DFT results

Ti2N (P42/mnm), He trapped at a vacancy of Ti, He next to 3 N, including the vacancy's formation, He taken from He gas, removed Ti referred to the pure element | DFT (r2SCAN) (remark: not checked against measurements) | solution energy without ZPE correction 5.05 eV | solution energy E_sol including zero-point energy 5.13 eV
TaN (P-62m), titanium atom occupying a tantalum lattice site, most favorable crystallographically distinct site | DFT (r2SCAN) (remark: not checked against measurements; may not be converged with the cell's size) | heat of solution of titanium (references: bulk Ti and bulk Ta) -1.47 eV